{"compound": "Cu2CdSiS4", "space_group": "Pc", "method": "DFT-PBEsol", "bulk modulus [GPa]": 83}
{"compound": "ZrInGa2", "space_group": "I-4m2", "method": "DFT-HSE06", "bulk modulus [GPa]": 100}
{"compound": "Sr2PdPtH8", "space_group": "C2/m", "method": "MACE-MPA-0 (machine-learned potential)", "bulk modulus [GPa]": 39}
{"compound": "TiNiGa", "space_group": "I4mm", "method": "MACE-MPA-0 (machine-learned potential)", "bulk modulus [GPa]": 139}
{"compound": "Al4NP2As", "space_group": "R3m", "method": "GFN1-xTB (tight binding)", "bulk modulus [GPa]": 73}
{"compound": "Hf2V3Pt", "space_group": "R-3m", "method": "DFT-PBEsol", "bulk modulus [GPa]": 192}
{"compound": "TaNb3C4", "space_group": "Pm-3m", "method": "DFT-HSE06", "bulk modulus [GPa]": 338}
{"compound": "HfNb2Mo3", "space_group": "Amm2", "method": "PET-MAD-S 1.6 (machine-learned potential)", "bulk modulus [GPa]": 153}
{"compound": "CdHg3Sb4As4", "space_group": "R3m", "method": "PET-OMat-S (machine-learned potential)", "remark": "doubtful: it relaxed to a cell whose proportions differ from the given one's by over 8%", "bulk modulus [GPa]": 17}
{"compound": "Cu2HgPbS2Se2", "space_group": "Fmm2", "method": "PET-OMAD-S (machine-learned potential)", "bulk modulus [GPa]": 60}
{"compound": "Ca2LaY", "space_group": "P4mm", "method": "DFT-HSE06", "bulk modulus [GPa]": 22}
{"compound": "MgHfIrAl", "space_group": "F-43m", "method": "DFT-HSE06", "bulk modulus [GPa]": 161}